DFT results

monoclinic HfO2, sulfur–tin defect pair (SO–SnHf), charge -1, spin 1/2, on the O site with 3 Hf at a mean 2.08 Å, about C1 symmetry, nucleus: S with 1 Sn at 2.38 Å, 3 Hf at 2.39 to 3.06 Å and 1 O at 2.69 Å, part of the defect, 2.38 Å from the atom with the most spin by HSE06 (remark: this charge is never the stable one; the isotropic part lacks core polarization) → sulfur-33 hyperfine interaction principal value closest to zero 28.7 MHz, ³³S principal hyperfine coupling constant of intermediate magnitude 29.0 MHz, ³³S A-tensor eigenvalue with the largest absolute value 74.7 MHz